## GaTe/MoTe2 heterobilayer
HSE06 with r2SCAN's spin-orbit shift results
calculated Eg(bottom layer): 1.37 eV
calculated Eg(top layer): 2.11 eV

## Pd (111)/SnO2 (101) (rutile structure) interface
r2SCAN+rVV10 with HSE06 band edges results
n-type Schottky barrier: 0.322 eV

## amorphous Sc0.6B0.4O1.5 on GaN
r²SCAN results
remark: a learned potential made the glass
density of the dielectric: 2.78 g/cc
high-frequency dielectric constant of the insulator: 3.12

## I4/m Nb5Te4(110) on I4/mmm In(001)
r2SCAN+rVV10 results
work of interfacial separation: 0.694 J m-2
minimum distance across the interface d_min: 2.97 Å
work function of the film minus that of the substrate: -0.0991 eV

## P63/mmc Nb4AlC3(0001) on Pnna BiNbO4(010)
r2SCAN+rVV10 with HSE06 band edges results
remark: this method failed a lab check: a barrier's change between two metals on one substrate
n-type Schottky barrier: 0.162 eV
p-type Schottky barrier: 3.98 eV

## HoAuSn (110)/Ge (110) interface
r2SCAN+rVV10 with HSE06 band edges results
remark: 4f levels left out
valence band lineup (film measured from the substrate): -0.187 eV
conduction band lineup (film measured from the substrate): -0.818 eV

## Ti3GeO8 (space group C222), (111) surface
r²SCAN results
γ_surf: 0.83 J m-2

## Pa-3 RuTe2(100) on Fd-3m Ge(100)
r2SCAN+rVV10 with HSE06 band edges results
valence band lineup (film measured from the substrate): -1.15 eV
conduction band lineup (film measured from the substrate): -1.12 eV